Computed values

crystal	space group	system	method	remark	result
h-BN	-	B–B defect pair (B_N–B_N), at the measured lattice, charge 0, atom: B with 2 N at 1.45 to 1.48 Å and 1 B at 1.76 Å, bonded to the defect's own B	PBEsol ΔSCF on r2SCAN geometries	such values missed their lab check, which had only other elements	core-level B 1s binding-energy shift (relative to the perfect crystal) -0.21 eV
wurtzite AlN	P63mc	B on Al's site next to Ge on Al's site, charge +1, atom: B with 4 N at 1.64 to 1.78 Å, part of the defect	r2SCAN ΔSCF	such values missed their lab check, which had only other elements	core-level B 1s binding-energy shift (relative to B on Al's site at charge 0) 0.59 eV; initial-state part of the B 1s shift (relative to B on Al's site at charge 0) 0.59 eV; final-state (screening) part of the B 1s shift (relative to B on Al's site at charge 0) 0.00 eV
B1 MgO	-	F–B defect pair (F_O–B_Mg), charge 0, atom: B with 2 O at 1.46 to 1.47 Å and 3 Mg at 2.30 to 2.35 Å, part of the defect	r2SCAN ΔSCF	such values missed their lab check, which had only other elements	core-level B 1s binding-energy shift (relative to B on Mg's site at charge +1) -3.55 eV; initial-state part of the B 1s shift (relative to B on Mg's site at charge +1) -2.81 eV; final-state (screening) part of the B 1s shift (relative to B on Mg's site at charge +1) -0.74 eV
Si2N2O	Cmc21	B on Si's site next to C on N's site, charge 0, atom: B with 1 O at 1.51 Å, 2 N at 1.56 to 1.57 Å and 1 C at 1.62 Å, part of the defect	HSE06 ΔSCF on r2SCAN geometries	such values missed their lab check, which had only other elements	core-level B 1s binding-energy shift (relative to B on Si's site at charge -1) 0.26 eV
diamond-cubic Ge	-	Li–B defect pair (Liᵢ–B_Ge), at the measured lattice, charge 0, atom: B with 4 Ge at 2.15 to 2.19 Å and 1 Li at 2.29 Å, part of the defect	r2SCAN ΔSCF	such values missed their lab check, which had only other elements; one k-point can split like atoms by about 0.3 eV	core-level B 1s binding-energy shift (relative to B on Ge's site at charge -1) 0.42 eV; initial-state part of the B 1s shift (relative to B on Ge's site at charge -1) 0.44 eV; final-state (screening) part of the B 1s shift (relative to B on Ge's site at charge -1) -0.02 eV